{"formula": "(2×1)-reconstructed Ge(100) surface with one Ge–OH and one Ge–H per dimer, all Ge–OH on the same side of the row", "case": "Si atom (in C3H9Si; bonded to 3 C, and to O of the surface) of reacted SiMe3Cl (split into C3H9Si (on O) and Cl (with no bond to the surface)), adsorption density 0.78 nm⁻²", "xc": "HSE06 ΔSCF on r²SCAN+rVV10 geometries", "remark": "not checked against measurements; other products may be lower", "Si 2p3/2 core-level shift with respect to Si bound to 3 C and Cl in gaseous trimethylchlorosilane [eV]": -1.04}
{"formula": "amorphous InGaZnO4", "case": "O atom (neighbours Ga at 1.83 Å (which has 4 O), Ga at 1.90 Å (3 O), In at 2.27 Å (6 O); 4.88 Å from the defect) at an O vacancy holding one H (charge 0; as H on metal; the missing O was bonded to 2 Ga and 1 Zn; nearest metals Ga at 1.9 Å, Zn at 2.5 Å, Ga at 2.9 Å, Ga at 3.0 Å and In at 3.6 Å)", "xc": "HSE06 on r²SCAN geometries", "remark": "a learned potential made the glass; this form is never the stable one in HSE06", "s-projected atomic spin population (PAW sphere) [electrons]": 0.003, "p-electron spin moment of the atom within its PAW sphere [electrons]": 0.058}
{"formula": "WSe2–MoSe2 bilayer stacked AbA–BaB with the upper MoSe2 layer rotated in plane by 180°", "case": "sites lettered from the bottom, anions in capitals, strained to a common lattice, in an applied vertical field D/ε0, positive upward, atoms held fixed, steps are vacuum above minus below, without the applied field's own drop", "xc": "r²SCAN+rVV10", "remark": "not checked against measurements", "ΔV at D/ε0 = -2 V/nm [mV]": -2254.3, "ΔV at D/ε0 = -1 V/nm [mV]": -1144.4, "ΔV at D/ε0 = -0.4 V/nm [mV]": -478.5, "ΔV at D/ε0 = 0 V/nm [mV]": -34.7, "ΔV at D/ε0 = 0.4 V/nm [mV]": 409.0, "ΔV at D/ε0 = 1 V/nm [mV]": 1074.5}
{"formula": "product complex of the gas-phase reaction Al(CH3CH(CH3)O)(CH3)2 + Si(NH2)4 → Al(CH3CH(CH3)O)(CH3)(NH2) + Si(CH3)(NH2)3", "case": "singlet; second reactant: a molecular model of an amino group; surface modeled: silicon nitride", "xc": "PW6B95-D3(BJ)//ωB97X-D3(BJ)", "remark": "not checked against measurements", "ΔH(298 K) relative to separated reactants [kJ/mol]": -128.9}
{"formula": "Al2O3 (amorphous, 7.2 surface OH per nm²)", "case": "surface O atom (bonded to Al, and to Si of the adsorbate; accepting an H bond from O; 0.4 Å below the adsorbate-free surface's top heavy atom) beside reacted SiMe3Cl (split into C3H9Si (on O) and Cl (with no bond to the surface)), adsorption density 0.90 nm⁻²", "xc": "r²SCAN+rVV10", "remark": "one small patch, and a learned potential made the glass; the surface is metastable, as it has a lower form; other products may be lower", "O-Al bond distance [Å]": 1.72, "surface–adsorbate O–Si bond length [Å]": 1.64, "accepted H-bond length (H···acceptor, O donor) [Å]": 1.91}
{"formula": "HOAc on a clean In0.5Ga0.5As(110) surface", "case": "non-dissociative adsorption, θ = 0.69 nm⁻²", "xc": "rev-vdW-DF2//r²SCAN+rVV10", "remark": "the same calculation in r2SCAN+rVV10 missed its lab check; the alloy is an ordered stand-in", "adsorption energy (negative if bound) [eV]": -0.83}
{"formula": "gaseous C5F12⁺", "case": "doublet, cation of: perfluoropentane", "xc": "ωB97X-D3(BJ)", "algebraically smallest Hirshfeld charge of an individual fluorine atom [e]": -0.03, "most positive Hirshfeld charge on a single F atom [e]": 0.03, "algebraically smallest Hirshfeld charge of an individual carbon atom [e]": 0.18, "most positive Hirshfeld charge on a single C atom [e]": 0.26, "lowest Hirshfeld spin population on a single F atom": 0.01, "highest Hirshfeld spin population among the fluorine atoms": 0.08}
{"formula": "HNEtMe adsorbed on hydroxylated monoclinic HfO2(-111), with 2.3 terminal OH and 2.3 bridging OH per nm²", "case": "coverage 0.76 per nm², intact", "xc": "ωB97M-V//r²SCAN+rVV10", "remark": "not checked against measurements", "adsorption energy (negative if bound) [eV]": -1.61}